First-principles data

Ba2MgCu (space group R3m, No. 160)
functional: r²SCAN
volume: 42.3 Å^3/atom

Hf2RuSi2 (space group Immm, No. 71)
functional: HSE
lowest q = 0 optical phonon frequency ν_opt (minus sign if imaginary): 133.4 cm⁻¹